Simulation summary

* monoclinic SnBiAs3S7 (Cm): HSE06 (remark: doubtful: it includes the strain energy of another functional's geometry) ΔE_mix vs. Cm SnBi4S7 and Cm SnAs4S7 23.89 meV/atom